SnPt2Se6 (P-3m1), +3% uniaxial strain along [0001], other dimensions held; PBE+D3(BJ); mean density of states in a window of roughly ±0.2 eV centred on E$_F$ 0.149 states/eV per atom; energy difference ΔE with respect to the unstrained lattice 2.049 meV atom⁻¹; uniaxial tensile stress (negative in compression) 0.989 GPa